With PBEsol, we obtain for orthorhombic Si4Ti3V (#47) (remark: without LO-TO splitting) a highest-frequency Γ mode without LO–TO splitting of 410 1/cm. Calculations on 2H-germanium (+3% uniaxial strain along [1-100], other dimensions held) with r2SCAN yield a mean NN distance of 2.472 Å, a d_min(Ge–first shell) of 2.472 Å and a d_max from Ge to its first coordination shell of 2.493 Å.